DFT results

Calculations on a neutral Al antisite on the Ir site in Hf2IrAl3 in P6_3/mmc (36-atom cell) with DFT (r2SCAN) yield a mean outward NN displacement Δr around the defect of 0.074 Å and a largest displacement of a host atom of 0.076 Å.
With DFT (r2SCAN), we obtain for a neutral vacant Co site (next to 8 Co and 4 Ir) in TaIrCo6 in P4/mmm (32-atom cell) a mean outward NN displacement Δr around the defect of -0.037 Å and a largest displacement of a host atom of 0.057 Å.
With DFT (r2SCAN), we obtain for a neutral vacant As site in NaZr2AsTe2 in R-3m (24-atom cell) a mean outward NN displacement Δr around the defect of 0.018 Å and a largest displacement of a host atom of 0.076 Å.
With DFT (r2SCAN), we obtain for a neutral La antisite on the Y site in La3Y2Sn3 in P6_3/mcm (32-atom cell) a mean outward NN displacement Δr around the defect of 0.063 Å and a largest displacement of a host atom of 0.084 Å.
With DFT (r2SCAN), we obtain for a neutral vacant Sn site (site 2 of 3) in Ba2Pd3AuSn4 in P-4m2 (30-atom cell) a mean outward NN displacement Δr around the defect of 0.110 Å and a largest displacement of a host atom of 0.172 Å.
Calculations on a neutral Sc-on-Pd antisite in ScPd2Pb in Fm-3m (32-atom cell) with DFT (r2SCAN) yield a mean outward NN displacement Δr around the defect of 0.118 Å and a largest displacement of a host atom of 0.168 Å.
With DFT (r2SCAN), we obtain for a neutral vacant Ru site (site 2 of 2) in Mo3RuIrPt in Amm2 (36-atom cell) a mean outward NN displacement Δr around the defect of -0.021 Å and a largest displacement of a host atom of 0.071 Å.
With DFT (r2SCAN), we obtain for a neutral vacant Al site in Mg2RhAl4Ge2 in C2/m (36-atom cell) a mean outward NN displacement Δr around the defect of -0.059 Å and a largest displacement of a host atom of 0.204 Å.